According to DFT (PBEsol), Ni4Cu3 (I4/mmm) (+0.75% biaxial strain in the (001) plane) has a DOS near EF (about ±0.2 eV) of 1.215 states/eV per atom, a spin polarization near EF of -65.04 %, a largest on-site spin moment of 0.461 μ_B, an energy difference ΔE with respect to the unstrained lattice of 0.808 meV per atom and an average in-plane normal stress (+ tensile, − compressive) of 1.513 GPa.
According to DFT (PBEsol), Sc2MnCuSi4 (Amm2) (+1.2% biaxial strain in the (001) plane) has a DOS near EF (about ±0.2 eV) of 0.482 states/eV per atom, an energy difference ΔE with respect to the unstrained lattice of 3.941 meV per atom and an average in-plane normal stress (+ tensile, − compressive) of 3.846 GPa.
At the AM05 level, Hf4N3 (C2/m) (-3% biaxial strain in the (001) plane, other dimensions held) shows a DOS near EF (about ±0.2 eV) of 0.326 states/eV per atom.
According to MS-PBEl, CoPd3Sr2Zn4 (P-4m2) has a DOS near EF (about ±0.2 eV) of 0.459 states/eV per atom, a spin polarization near EF of -23.58 % and a largest on-site spin moment of 1.700 μ_B.
At the r2SCAN+SOC level, NbPtSnTe6 (R3) (+1% biaxial strain in the (0001) plane) (remark: doubtful) shows a DOS near EF (about ±0.2 eV) of 0.423 states/eV per atom.
At the r2SCAN+rVV10+SOC level, UCoGa5 (P4/mmm) (+1.5% biaxial strain in the (001) plane, other dimensions held) shows a DOS near EF (about ±0.2 eV) of 0.682 states/eV per atom, an energy difference ΔE with respect to the unstrained lattice of 6.425 meV per atom and an average in-plane normal stress (+ tensile, − compressive) of 3.908 GPa.
According to HSE06 hybrid DFT, LuN2 (Fm-3m) (on the lattice of NpN2) has a DOS near EF (about ±0.2 eV) of 0.878 states/eV per atom, a Fermi-surface average of vF of 4.897 10⁵ m/s, an elastic constant C12 of 426.4 GPa and an elastic constant C44 of 45.24 GPa.
According to r2SCAN meta-GGA, AlInIr4Mn2 (P4/mmm) has a DOS near EF (about ±0.2 eV) of 0.521 states/eV per atom, a spin polarization near EF of 80.98 %, a G_VRH of 97.89 GPa, a Young's modulus (Voigt–Reuss–Hill average) of 255.7 GPa, an elastic constant C11 of 370.7 GPa and an elastic constant C12 of 100.5 GPa.
At the DFT (PBEsol) level, β-As2Ni (+1.5% biaxial strain in the (001) plane) shows a DOS near EF (about ±0.2 eV) of 0.414 states/eV per atom, an energy difference ΔE with respect to the unstrained lattice of 4.238 meV per atom and an average in-plane normal stress (+ tensile, − compressive) of 2.922 GPa.
At the DFT (PBEsol) level, Ce2O2Te (I4/mmm) shows a DOS near EF (about ±0.2 eV) of 2.516 states/eV per atom and a spin polarization near EF of 99.12 %.
At the HSE06 hybrid DFT level, CuPdSn6 (R-3) shows a DOS near EF (about ±0.2 eV) of 0.354 states/eV per atom.
At the SCAN level, Fe3GaSn2 (P6/mmm) (remark: not the ground state) shows a DOS near EF (about ±0.2 eV) of 0.390 states/eV per atom, a spin polarization near EF of -21.59 % and a largest on-site spin moment of 2.291 μ_B.